Within r2SCAN+U, triclinic LiMn(CO₃)₂ (P1̄) (T = 300 K) is found to have a coherence contribution to lattice thermal conductivity in percent of 7.
trigonal SiH (P3̄m1) (T = 300 K) was studied in r2SCAN+rVV10, where its coherence contribution to lattice thermal conductivity in percent equals 1.
Within r²SCAN, cubic Ge₃Sb₄O₁₂ (I4̄3d) (T = 600 K) is found to have a coherence contribution to lattice thermal conductivity in percent of 34.
Within r²SCAN, trigonal YCu₃(OH)₆Cl₃ (P3̄m1) (T = 300 K) is found to have a coherence contribution to lattice thermal conductivity in percent of 16.
Within r²SCAN, trigonal KCdZn₂(BO₃)₂F (P3̄1c) (T = 300 K) is found to have a coherence contribution to lattice thermal conductivity in percent of 23.
orthorhombic Li₃RhH₄ (Cmcm) (T = 300 K) was studied in r²SCAN, where its coherence contribution to lattice thermal conductivity in percent equals 15.
Within r2SCAN+rVV10, C8H4CuN4NiS4 (P42/mmc) (at 300 K) is found to have a coherence contribution to lattice thermal conductivity in percent of 18.